1. Cu2SiTe3 (space group Cc): Boltzmann equation in r2SCAN κ_L,max/κ_L,min at 300 K (r2SCAN, BTE) 1.06, κ_lat along the lowest-conductivity axis (T = 300 K, BTE, r²SCAN) 6.12 W/mK, average phonon broadening relative to mode frequency at 300 K from the BTE with the r2SCAN functional 1.29 %, directionally averaged lattice thermal conductivity κ_L at 300 K from the r2SCAN phonon BTE 6.25 W/mK
2. Y2FeCrO6 (space group P2_1/c): Boltzmann equation in r2SCAN (remark: without scattering by spins) κ_L,max/κ_L,min at 300 K (r2SCAN, BTE) 1.13, κ_lat along the lowest-conductivity axis (T = 300 K, BTE, r²SCAN) 5.70 W/mK, directionally averaged lattice thermal conductivity κ_L at 300 K from the r2SCAN phonon BTE 6.03 W/mK
3. Li2EuGeS4 (space group I-42m): Boltzmann equation in r2SCAN (remark: without scattering by spins) κ_L,max/κ_L,min at 300 K (r2SCAN, BTE) 1.10, κ_lat along the lowest-conductivity axis (T = 300 K, BTE, r²SCAN) 2.31 W/mK, directionally averaged lattice thermal conductivity κ_L at 300 K from the r2SCAN phonon BTE 2.46 W/mK
4. GeSiO4 (space group I-4): Boltzmann equation in r2SCAN κ_L,max/κ_L,min at 300 K (r2SCAN, BTE) 1.47, κ_lat along the lowest-conductivity axis (T = 300 K, BTE, r²SCAN) 8.99 W/mK, average frequency-normalised phonon broadening at 300 K at the r2SCAN level 1.7 %, directionally averaged lattice thermal conductivity κ_L at 300 K from the r2SCAN phonon BTE 11.78 W/mK
5. YWN2 (space group Pnma): Boltzmann equation in r2SCAN (remark: without scattering by electrons; metallic, and in good metals electrons carry most of the heat; the lattice part leaves out scattering by electrons, so may be too high) κ_L,max/κ_L,min at 300 K (r2SCAN, BTE) 2.04, κ_lat along the lowest-conductivity axis (T = 300 K, BTE, r²SCAN) 16.99 W/mK, mean phonon thermal conductivity at 300 K calculated with the r2SCAN functional 23.12 W/mK
6. ilmenite NiTiO3 (space group R-3): Boltzmann equation in r2SCAN (remark: without scattering by spins) κ_L,max/κ_L,min at 300 K (r2SCAN, BTE) 1.06, κ_lat along the lowest-conductivity axis (T = 300 K, BTE, r²SCAN) 11.08 W/mK, mean phonon thermal conductivity at 300 K calculated with the r2SCAN functional 11.31 W/mK
7. Tm3CrO6 (space group R-3): Boltzmann equation in r2SCAN (remark: without scattering by spins) κ_L,max/κ_L,min at 300 K (r2SCAN, BTE) 1.21, κ_lat along the lowest-conductivity axis (T = 300 K, BTE, r²SCAN) 12.61 W/mK, directionally averaged lattice thermal conductivity κ_L at 300 K from the r2SCAN phonon BTE 14.35 W/mK
8. Mn2Mo3O8 (space group P63mc): Boltzmann equation in r2SCAN (remark: without scattering by spins) κ_L,max/κ_L,min at 300 K (r2SCAN, BTE) 1.94, κ_lat along the lowest-conductivity axis (T = 300 K, BTE, r²SCAN) 6.35 W/mK, mean phonon thermal conductivity at 300 K calculated with the r2SCAN functional 10.33 W/mK